Computed values

At the r²SCAN level, O migration by the interstitial mechanism in Ti2N [P42/mnm] (at the highest saddle for diffusion along [001], O next to 4 Ti) shows a closest O-Ti contact of 2.00 Å, a separation of the oxygen atom from the closest ideal O-neighboring titanium lattice site of 1.93 Å and an oxygen hopping distance of 1.51 Å. At the r²SCAN level, interstitial O diffusion in titanium [P6_3/mmc] (highest saddle point along the three-dimensional migration path, O with 4 Ti in its first coordination shell) shows a closest O-Ti contact of 1.90 Å, a separation of the oxygen atom from the closest ideal O-neighboring titanium lattice site of 1.64 Å and an oxygen hopping distance of 2.05 Å.